Calculated properties

* amorphous InGaZnO₄ with a low mass density of 4.75 g cm⁻³, O atom (of a hydroxyl; neighbours Ga at 1.87 Å (which has 4 O), Ga at 1.90 Å (4 O); H at 1.000 Å; 1.0 Å from the defect) at interstitial H (charge +1; as a hydroxyl; nearest metals Ga at 2.5 Å, Ga at 2.5 Å, Zn at 2.6 Å, In at 2.9 Å and In at 3.2 Å): HSE06 on r2SCAN geometries (remark: such values missed their lab check; a learned potential made the glass; the structure isn't a minimum in HSE06) ¹⁷O quadrupolar coupling constant C_Q 7.54 MHz, η (EFG) 0.43
* In-Ga-Zn oxide (amorphous, 3:1:2 metal atomic ratio), O atom (bonded to 3 In and 1 Zn; 3.35 Å from the defect) (the higher in coupling of 2 such) at interstitial H (charge -1; as a hydroxyl; nearest metals Zn at 2.4 Å, Zn at 2.4 Å, Zn at 2.5 Å, In at 2.8 Å and In at 2.9 Å): LAK on r2SCAN geometries (remark: such values missed their lab check; a learned potential made the glass; metals trap two of the electrons, and in HSE06 such forms are almost never as stable as charge +1) ¹⁷O quadrupolar coupling constant C_Q 1.55 MHz
* In-Ga-Zn oxide (amorphous, 5:1:3 metal atomic ratio), O atom (bonded to 2 In and 2 Zn; 3.17 Å from the defect) at an O vacancy holding two H (charge +2; as one H on metal and a hydroxyl; the missing O was bonded to 3 In and 1 Zn; nearest metals In at 2.1 Å, In at 2.1 Å, In at 2.6 Å, Zn at 2.7 Å and In at 3.6 Å): LAK on r2SCAN geometries (remark: such values missed their lab check; a learned potential made the glass; includes a lasting rearrangement of the glass) ¹⁷O quadrupolar coupling constant C_Q -2.15 MHz
* In-Ga-Zn oxide (amorphous, 5:1:6 metal atomic ratio), O atom (bonded to 2 In and 1 Zn; 2.93 Å from the defect) at an O vacancy (charge +2; the missing O was bonded to 2 In and 2 Zn; nearest metals Zn at 2.0 Å, Zn at 2.4 Å, In at 2.4 Å, In at 2.7 Å and Zn at 3.0 Å): LAK on r2SCAN geometries (remark: such values missed their lab check; a learned potential made the glass; the sign means little, as η is near 1) ¹⁷O quadrupolar coupling constant C_Q 3.19 MHz
* In-Ga-Zn oxide (amorphous, 3:2:1 metal atomic ratio), O atom (bonded to 1 In, 1 Ga and 1 Zn; 2.63 Å from the defect) at an O vacancy holding two H (charge 0; as two H on metals; the missing O was bonded to 2 In, 1 Ga and 1 Zn; nearest metals Zn at 1.9 Å, Ga at 2.1 Å, In at 2.5 Å, In at 3.1 Å and In at 3.6 Å): r2SCAN (remark: such values missed their lab check; a learned potential made the glass) ¹⁷O quadrupolar coupling constant C_Q 5.46 MHz, η (EFG) 0.33